Task: estimate the PBEsol result for Mg1 O2 Zn1 [P4/mmm, No. 123].
Answer: hole mass (harmonic mean over directions) 0.741 m_e, shear modulus (Hill average) 96.02 GPa, Young's modulus (Hill average) 243.2 GPa, elastic constant C11 311.6 GPa and elastic constant C12 85.57 GPa

Q: What does PBEsol give for As1 B2 Sb1 [R3m, No. 160] (under uniaxial strain of +1.5% in the [0001] direction)?
A: The hole mass (harmonic mean over directions) is 0.226 m_e, the shear modulus (Hill average) is 99.59 GPa, the Young's modulus (Hill average) is 231.0 GPa, the elastic constant C11 is 259.0 GPa and the elastic constant C12 is 49.15 GPa.

Task: estimate the vdW-DF result for antifluorite lithium telluride [Fm-3m, No. 225] ([111] axis strained by +2.4%, remaining dimensions unchanged).
Answer: hole mass (harmonic mean over directions) 0.543 m_e, energy relative to the unstrained cell 2.370 meV/atom and uniaxial stress, positive in tension 1.045 GPa

Q: What does r2SCAN give for PbTa2O6 (lead metatantalate) [P-31m, No. 162]?
A: The hole mass (harmonic mean over directions) is 0.645 m_e.